DFT results

Task: estimate the r²SCAN result for a Ca3Al2Sb4(100) slab (Pnnm, no. 58) (remark: may be polar).
Answer: E_surf 0.61 J m-2

Q: What does HSE06 give for CaZrGeO5 (P-1, no. 2)?
A: The 300 K lattice thermal conductivity (LTC) along a from the Peierls–Boltzmann equation using HSE06 is 2.18 W/m·K, the κ_L along b at room temperature (BTE, HSE06) is 2.34 W/m·K, the lattice thermal conductivity along the c axis at room temperature (BTE, HSE06) is 2.28 W/m·K, the phonon mean-free-path at a normalised accumulated thermal conductivity of 0.5 at room temperature (Peierls–Boltzmann equation, HSE06) is 3.1 nm, the average isotopically pure lattice thermal conductivity at room temperature (BTE, HSE06) is 2.31 W/m·K and the four-phonon scattering fraction for heat-carrying phonons at room temperature (BTE, HSE06) is 15.5 %.

Task: estimate the r2SCAN+rVV10 result for wurtzite-stannite Cu2CdGeS4 (Pmn21).
Answer: modulus of elasticity in shear 29 GPa and Young's modulus 78 GPa

Q: What does Boltzmann equation in r2SCAN+U give for CrVMoO7 (P-1, no. 2)?
A: The κ_C/(κ_P + κ_C) at room temperature (r2SCAN+U phonon BTE) is 18.19 % and the r2SCAN+U average phonon linewidth-to-frequency ratio at room temperature is 2.9 %.